DFT results

Q: What does r²SCAN give for the Σ17 (410)[001] symmetric tilt grain boundary in fluorite NiSi2 (remark: not checked against measurements; a lower structure may exist)?
A: The grain boundary energy is 1.1 J/m² and the excess volume per area is 0.41 Å.

Q: What does RPBE give for the twin boundary on (21-31) in hcp Os (remark: the same calculation in r2SCAN missed its lab check)?
A: The grain boundary energy is 2.168 J/m².